HgK₂BrCl₃ (R3̄m); r2SCAN+rVV10; average Bader charge of K 0.85 e; average Bader charge of Hg 0.89 e; average Bader charge of Br -0.60 e; average Bader charge of Cl -0.66 e
C₉H₃N₃ (P2₁); r2SCAN+rVV10; average Bader charge of C 0.36 e; average Bader charge of H 0.17 e; average Bader charge of N -1.26 e